First-principles data

PtMoS₄ (P2/m), at p = 1 GPa by PBEsol => electronic density of states near the Fermi level (within about 0.2 eV) 0.560 states/eV per atom
Nb₂SSe₃, two-dimensional crystal by PBEsol => electronic density of states near the Fermi level (within about 0.2 eV) 0.851 states/eV per atom, mean 2D Young's modulus 86.20 N/m